First-principles data

With r²SCAN+rVV10, we obtain for MoSi2-type OsAl2(101) covered by zircon-type HfSiO4(101) a work of interfacial separation of 2.51 J/m2, a shortest nearest-neighbour distance across the interface of 1.79 Å and an interface dipole barrier of -1.42 eV.